We ran r2SCAN on LaBiO3 (R3c) and found that its distance to the next valence band is 0.00 eV.

When CrSn2F6 (C2/c) is calculated with r2SCAN+U+rVV10, the mean Bader charge (Cr) is 1.63 e, the mean Bader charge (Sn) is 1.58 e and the mean Bader charge (F) is -0.80 e.

When CaMn4Si5O15 (P-1) is calculated with r2SCAN+U, the effective density of valence states at 300 K is 3.5e+20 per cm³, the distance to the next valence band of its spin is 0.03 eV and the distance to the valence top of the other spin is 0.07 eV.

We ran r2SCAN on ScAlF6 (R-3) and found that its elastic constant (C15) is -5.6 GPa.